DFT results

| compound | symmetry | system | functional | remark | substitution energy [eV] |
|---|---|---|---|---|---|
| TeS3 | Im-3m | I substituting for Te, 1 in 8 | rSCAN | doubtful: it includes the strain energy of another functional's geometry | 0.5 |
| GaAl3B2N6 | Cm | Pb substituting for Al (site 3 of 3), 1 in 9 | PET-OMat-S+D3(BJ) (machine-learned potential) | - | 6.9 |
| Al2SiO5 | Pnnm, orthorhombic | Al-site Ga (6-fold site), 1/8 substitution | r2SCAN | - | 3.3 |
| antifluorite rubidium telluride | Fm-3m, cubic | Te-site Se, 1/8 substitution | r2SCAN | - | -0.1 |
| nevskite (BiSe) | P-3m1 | Te substituting for Se (site 1 of 3), 1 in 18 | LDA | doubtful: it includes the strain energy of another functional's geometry | 0.3 |
| NbW2CrP2 | P4mm | Ti substituting for Nb, 1 in 4 | PBE | - | -0.4 |
| Zn5SeTe4 | R3m | Au substituting for Zn (site 1 of 5), 1 in 20 | MACE-MPA-0+D3(BJ) (machine-learned potential) | - | 1.2 |
| Ga7Te10 | R32 | Sb substituting for Te (site 2 of 5), 1 in 20 | PBE | - | 0.7 |
| CdI2-type magnesium bromide | - | Br-site S, -0.5% biaxial strain in the (0001) plane, 1/18 doping | MACE-MPA-0+D3(BJ) (machine-learned potential) | - | 1.7 |
| Hf2S2SeTe | P3m1, trigonal | Te-site I, 1/4 substitution | rev-vdW-DF2 | doubtful: it includes the strain energy of another functional's geometry | -0.2 |
| FeCo3B2 | Fmm2 | Ru substituting for Fe, 1 in 6 | r2SCAN | doubtful: it includes the strain energy of another functional's geometry | 0.7 |
| YScTa2O8 | P2, monoclinic | Ta-site Nb (site 1 of 2), 1/4 substitution | optB88-vdW | doubtful: it includes the strain energy of another functional's geometry | 0.8 |
| strontium titanium oxide (SrTiO3) | P4/mmm, tetragonal | Ti-site Ta, -0.75% biaxial strain in the (001) plane, 1/8 doping | MACE-MPA-0+D3(BJ) (machine-learned potential) | - | 0.3 |
| LuCoMnSi2 | I-4m2, tetragonal | Lu-site Y, 1/5 substitution | PET-OMat-S (machine-learned potential) | - | -0.1 |
| LiAg2Ga | Fm-3m, cubic | Ga-site Sn, 1/8 substitution | PBEsol | - | 0.1 |
| β-Ti3Au | - | Au-site Ag, 1/8 substitution | LDA | doubtful: it includes the strain energy of another functional's geometry | 1.5 |
| Hf2ZrCN2 | P3m1, trigonal | C-site Cl, 1/4 substitution | PET-MAD-S 1.6 (machine-learned potential) | - | 2.3 |
| 6H-zinc(II) selenide | - | Zn-site Al (site 1 of 3), 1/18 substitution | PET-OMat-S (machine-learned potential) | - | 0.4 |
| Au4In7Sn | P-43m, cubic | In-site Pb (site 1 of 3), 1/14 substitution | PBE | doubtful | 0.4 |
| HfVS4 | P-3m1 | Cr substituting for V, 1 in 4 | MACE-MPA-0 (machine-learned potential) | doubtful: it includes the strain energy of another functional's geometry | 0.7 |
| Zr6AlSn | Pm-3, cubic | Al-site Zn, 1/4 substitution | r2SCAN | - | 0.6 |
| Mg2SSe | R3m | Sb substituting for Mg (next to 3 S and 1 Se), 1 in 14 | LAK | doubtful: it includes the strain energy of another functional's geometry | 4.3 |
| Mo2SeTe3 | P3m1, trigonal | Se-site As, 1/4 substitution | LDA | doubtful: it includes the strain energy of another functional's geometry | 1.1 |
| Y4As2S3 | P-6m2, hexagonal | Y-site Sr (10-fold site), 1/12 substitution | PBEsol | - | 1.0 |
| Sn2CGe | R3m | Nb substituting for Sn (3-fold site), 1 in 14 | PBEsol | - | 0.0 |
| Zr2TiN3 | I4/mmm | Hf substituting for Zr, 1 in 10 | SevenNet-0 (machine-learned potential) | - | -0.3 |
| SnSi4C5 | Cm, monoclinic | C-site N (site 3 of 5), 1/15 substitution | LDA | doubtful: it includes the strain energy of another functional's geometry | -1.5 |
| Si3GeO8 | Cmmm | Al substituting for Si (site 2 of 2), 1 in 6 | r2SCAN | - | 0.9 |
| Cd3SeS2 | Imm2, orthorhombic | S-site As, 1/10 substitution | PBEsol | doubtful: it relaxed to a cell whose proportions differ from the given one's by over 8% | 2.3 |
| CoNiSi2 | Pmmm, orthorhombic | Co-site Al, -3.6% biaxial strain in the (100) plane, 1/8 doping | PBEsol | - | 2.4 |
| TiTaSi4 | C2 | Ge substituting for Si (site 1 of 4), 1 in 20 | PBEsol | - | 0.5 |
| TaMoSe4 | P-6m2, hexagonal | Se-site Bi (next to 3 Mo), 1/16 substitution | PBE | doubtful: it includes the strain energy of another functional's geometry | 2.1 |